Calculations on 36H-CSi with r2SCAN yield a ΔEf of -0.4 eV atom⁻¹. Experimentally, CSi (phase not stated) has a formation enthalpy of -65.3 kJ/mol (298 K, marked uncertain).